Calculated properties

Crystal & Space group & System & Theory & Remark & C$_Q$(¹¹⁵In) [MHz] & Integrated spin magnetization in the atom's Voronoi volume [electrons] \\
\hline
bixbyite indium sesquioxide & - & Bi$_{\mathrm{In}}$, charge +1, spin 1/2, on the In site with 6 O at a mean 2.19 Å, about C2 symmetry, nucleus: In with 6 O at 2.11 to 2.26 Å, 3.44 Å from the atom with the most spin, mean of 2 alike & DD-PBE0 on HSE06 geometries & - & 154 & -0.001 \\
rutile SnO2 & P42/mnm & In on Sn's site next to In on Sn's site, charge +1, spin 3/2, about C1 symmetry, nucleus: In with 6 O at 2.07 to 2.30 Å, part of the defect, 2.29 Å from the atom with the most spin & PBEsol on HSE06 geometries & a lower, rearranged state exists; a state with opposed spins is lower; the ground state is unsure; not a gapped ground state in this method & 183 & -0.008 \\
monoclinic hafnium dioxide & - & C$_{\mathrm{O}}$-In$_{\mathrm{Hf}}$ pair, charge 0, spin 1/2, on the O site with 3 Hf at a mean 2.08 Å, about C1 symmetry, nucleus: In with 5 O at 2.05 to 2.42 Å and 1 C at 2.10 Å, part of the defect, 2.1 Å from the atom with the most spin & PBEsol on HSE06 geometries & - & -455 & 0.000 \\